First-principles data

orthorhombic ThScGe4(001) (Amm2, #38) by DFT (r2SCAN) => γ_surf 1.37 J/m²
ZB InAs(100) by r2SCAN+rVV10 => γ_surf 0.86 J/m² [expt.: InAs (F-43m): surface energy 0.43 J/m² (single crystal, (110) face, indentation)]
hexagonal Ca3Ag2Si4(10-10) (P-62m, #189) by DFT (r2SCAN) => γ_surf 0.95 J/m²
hexagonal OsB(10-12) (P63/mmc, #194) by DFT (PBE) => γ_surf 2.08 J/m²
ZrIr5AuAl3 (P4/mmm), (001) surface, another cut by DFT (r2SCAN) => γ_surf 2.01 J/m²
hexagonal BaCeN2(0001) (P63/mmc, #194) by r2SCAN+rVV10 => γ_surf 1.02 J/m²
orthorhombic Ca2LaMg4Ge4(110) (Immm, #71) by DFT (r2SCAN) (remark: perhaps lowered by a distortion) => γ_surf 0.89 J/m²
cubic KAcTe2(110) (Fm-3m, #225) by r2SCAN+rVV10 => γ_surf 0.45 J/m²
tetragonal Hg5In5Sb6Te4(001) (P-4m2, #115), alternative termination by DFT (PBE) => γ_surf 0.50 J/m²
rhombohedral Hf7Ti4N12(0001) (R-3m, #166) by DFT (r2SCAN) => γ_surf 0.06 J/m²
PdO2 (Pnnm), (110) surface by DFT (r2SCAN) => γ_surf 1.23 J/m²
trigonal RbHf2N3(0001) (P-3m1, #164), alternative termination by r2SCAN+rVV10 (remark: may be polar) => γ_surf 2.25 J/m²
KAu3Sn3 (Pmmn), (012) surface by DFT (r2SCAN) => γ_surf 0.46 J/m²
BaY2Au3Si3 (P-6m2), (0001) surface by DFT (PBE) => γ_surf 0.79 J/m²
hexagonal SrAuBi(0001) (P63mc, #186) by r2SCAN+rVV10 => γ_surf 0.84 J/m²
cubic FeSi(110) (Pm-3m, #221), nonmagnetic calculation by DFT (r2SCAN) => γ_surf 1.86 J/m²